Simulation summary

When LaMg₂Si₂ [I4/mmm] (element: La) is calculated with PBEsol, harmonic, the PBEsol rms displacement of La along one axis at 298 K is 0.081 Å.